Simulation summary

neodymium disulfide (NdS2) (P21/c, no. 14)
functional: hybrid DFT (HSE06)
remark: 4f levels left out
computed band-gap energy: 1.02 eV

doubly ordered perovskite NaNdMnWO6
functional: hybrid DFT (HSE06)
remark: 4f levels left out
computed band-gap energy: 3.28 eV

indium vanadate (InVO4) (P3121, no. 152)
functional: DD-RSH-CAM with spin-orbit coupling
computed band-gap energy: 7.13 eV

Ni2ScNbO6 (P-1, no. 2)
functional: r2SCAN+U
computed band-gap energy: 2.11 eV

TiCrSi2 (Cmmm, no. 65)
functional: DFT (r2SCAN)
computed band-gap energy: 0.00 eV

W2Ge (P-1, no. 2)
functional: DFT (r2SCAN)
computed band-gap energy: 0.00 eV

ZnBe2Si3N6 (C2, no. 5)
functional: DD-RSH-CAM with spin-orbit coupling
computed band-gap energy: 5.47 eV

cadmium telluride (CdTe) (Pnnm, no. 58)
functional: HSE06+D3
computed band-gap energy: 1.63 eV
lab value: CdTe (F-43m): band gap = 1.5 eV (bulk)